Calculated properties

With r2SCAN+rVV10, we obtain for the reaction Si2H6(g) → Si2H5* + H* (dissociative adsorption) at the two atoms of the upper terrace's last dimer (bare Si and bare Si) on otherwise H-covered Si(001)-2×1 with rebonded SB steps (4.73 nm² cell) (remark: this method missed its lab check on barriers; a bare dimer is flat rather than buckled in some state) an activation barrier from the adsorbed state of 0.12 eV, a ΔE<sub>TS</sub> with reactants at infinite separation as reference of -0.24 eV, an activation energy of the reverse reaction of 2.14 eV and a max(E<sub>j</sub> − E<sub>i</sub>) over all states i and later states j of the reaction path of 0.12 eV.